{"compound": "Zn at the coincidence interface of Ru(0001) with O-terminated α-quartz SiO2(0001)", "system": "one solute atom per 0.82 nm², matched at 13:4 surface cells, rotated by 13.9°, SiO2 strained by -0.9% and -0.9%", "method": "RPBE", "remark": "not checked against measurements; an idealized interface, with no sites tried inside the SiO2; may depend strongly on the coverage", "lowest segregation energy, referenced to a substitutional site in bulk Ru (negative values favour segregation) [eV]": -0.68}
{"compound": "Pt at the coincidence interface of Ru(0001) with Ti-terminated TiN(111)", "system": "substituting on the most open Ru site, one solute atom per 1.01 nm², matched at 16:13 surface cells, rotated by 13.9°, TiN strained by 0.3% and 0.3%", "method": "DFT (r2SCAN)", "remark": "not checked against measurements; an idealized interface, with no sites tried inside the TiN", "ΔE_seg (bulk Ru substitutional reference, negative = exothermic segregation) [eV]": -0.58}
{"compound": "Hf at the (11-21)[1-100] symmetric tilt grain boundary in hcp Ru", "system": "one solute atom per 0.84 nm²", "method": "DFT (PBEsol)", "remark": "the same calculation in r2SCAN missed its lab check", "lowest segregation energy, referenced to a substitutional site in bulk Ru (negative values favour segregation) [eV]": -0.52}
{"compound": "S at the Ru(0001)/bcc Ta(110) coincidence interface", "system": "one impurity atom per 0.76 nm², near-coincidence match of 6:5 surface cells, in-plane rotation 19.5°, misfit accommodated by straining the tantalum 0.2% and -1.8%", "method": "DFT (PBEsol)", "remark": "not checked against measurements; an idealized interface, with no sites tried inside the Ta", "lowest segregation energy, referenced to a substitutional site in bulk Ru (negative values favour segregation) [eV]": -1.69}
{"compound": "Sn at the coincidence interface of Ru(0001) with N-terminated WC-type TaN(0001)", "system": "substituting on the most compressed Ru site, one solute atom per 1.01 nm², matched at 16:13 surface cells, rotated by 13.9°, TaN strained by 2.2% and 2.2%", "method": "DFT (r2SCAN)", "remark": "not checked against measurements; an idealized interface, with no sites tried inside the TaN", "ΔE_seg (bulk Ru substitutional reference, negative = exothermic segregation) [eV]": -0.14}
{"compound": "Mg at the coincidence interface of Ru(0001) with N-terminated wurtzite AlN(000-1)", "system": "one solute atom per 0.76 nm², matched at 4:3 surface cells, rotated by 30°, AlN strained by 0.5% and 0.5%", "method": "DFT (r2SCAN)", "remark": "not checked against measurements; an idealized interface, with no sites tried inside the AlN", "lowest segregation energy, referenced to a substitutional site in bulk Ru (negative values favour segregation) [eV]": -1.82}
{"compound": "Nb at the coincidence interface of Ru(0001) with Si-terminated 3C-SiC(111)", "system": "substituting for Ru 1.2 Å from the interface plane, one solute atom per 0.76 nm², matched at 4:3 surface cells, rotated by 30°, SiC strained by 1.4% and 1.4%", "method": "DFT (r2SCAN)", "remark": "not checked against measurements; an idealized interface, with no sites tried inside the SiC", "ΔE_seg (bulk Ru substitutional reference, negative = exothermic segregation) [eV]": 0.32}